Simulation summary

Formula & Space group & Theory & Density of states N(E) averaged over approximately E_F ± 0.4 eV [states/eV per atom] \\
\hline
hexagonal La5Zn3 & P6_3/mcm, No. 193 & PBEsol+SOC & 1.374 \\